DFT results

amorphous InGaZnO4, Zn atom (bonded to 4 O; 3.15 Å from the defect) at an O vacancy (charge 0; the missing O was bonded to 1 In, 1 Ga and 1 Zn; nearest metals Ga at 1.7 Å, Zn at 1.8 Å, In at 2.4 Å, Zn at 3.2 Å and In at 3.4 Å) by HSE06 on r²SCAN geometries (remark: such values missed their lab check; a learned potential made the glass) -> electric quadrupole interaction constant C_Q(⁶⁷Zn) 23.8 MHz